r²SCAN predicts that InIrO4 in P21/c has an EFG Vzz (Ir) of 30.9 ×10²¹ V/m² and an asymmetry parameter of the electric field gradient at Ir of 0.76.

r²SCAN+rVV10 predicts that KLaHgBr6 in P-31c has an EFG Vzz (Hg) of -1.69 ×10²¹ V/m², an asymmetry parameter of the electric field gradient at Hg of 0.00, a magnitude of e²qQ/h at the Hg site of 15.8 MHz and a position of the highest-frequency peak in the mercury NQR spectrum of 7.89 MHz.

r²SCAN predicts that LaAu4Sn12 in Im-3 has an EFG Vzz (Au) of 8.48 ×10²¹ V/m², an asymmetry parameter of the electric field gradient at Au of 0.00, a magnitude of e²qQ/h at the Au site of 112 MHz and a position of the highest-frequency peak in the gold NQR spectrum of 56.1 MHz.

r²SCAN predicts that Ti3IrTe6 in R-3 has an EFG Vzz (Ir) of -3.36 ×10²¹ V/m², an asymmetry parameter of the electric field gradient at Ir of 0.00, a magnitude of e²qQ/h at the Ir site of 66.4 MHz and a position of the highest-frequency peak in the iridium NQR spectrum of 33.2 MHz.

r²SCAN gives LaRhHg in Cmcm an EFG Vzz (Hg) of -27.1 ×10²¹ V/m², an asymmetry parameter of the electric field gradient at Hg of 0.05, a magnitude of e²qQ/h at the Hg site of 254 MHz and a position of the highest-frequency peak in the mercury NQR spectrum of 127 MHz.

r²SCAN gives BaMg12Au6 in R-3m an EFG Vzz (Au) of -8.04 ×10²¹ V/m² and an asymmetry parameter of the electric field gradient at Au of 0.06.

r²SCAN gives Sr2NiAu in Amm2 an EFG Vzz (Au) of 17.7 ×10²¹ V/m² and an asymmetry parameter of the electric field gradient at Au of 0.83.

r²SCAN predicts that Co2PtSb6 in P-31m has an EFG Vzz (Pt) of -4.96 ×10²¹ V/m² and an asymmetry parameter of the electric field gradient at Pt of 0.00.

r²SCAN+rVV10 predicts that Rb3Hg2Br5Cl2 in I4/mmm has an EFG Vzz (Hg) of -7.20 ×10²¹ V/m², an asymmetry parameter of the electric field gradient at Hg of 0.00, a magnitude of e²qQ/h at the Hg site of 67.4 MHz and a position of the highest-frequency peak in the mercury NQR spectrum of 33.7 MHz.

r²SCAN+rVV10 gives Sr6AuP2N in P21/c an EFG Vzz (Au) of -54.9 ×10²¹ V/m², an asymmetry parameter of the electric field gradient at Au of 0.19, a magnitude of e²qQ/h at the Au site of 726 MHz and a position of the highest-frequency peak in the gold NQR spectrum of 365 MHz.

r²SCAN gives PrOs2 in Fd-3m an EFG Vzz (Os) of -23.3 ×10²¹ V/m², an asymmetry parameter of the electric field gradient at Os of 0.00, a magnitude of e²qQ/h at the Os site of 485 MHz and a position of the highest-frequency peak in the osmium NQR spectrum of 242 MHz.

r²SCAN gives Rh2IrCu in P4/mmm an EFG Vzz (Ir) of -5.70 ×10²¹ V/m², an asymmetry parameter of the electric field gradient at Ir of 0.00, a magnitude of e²qQ/h at the Ir site of 112 MHz and a position of the highest-frequency peak in the iridium NQR spectrum of 56.2 MHz.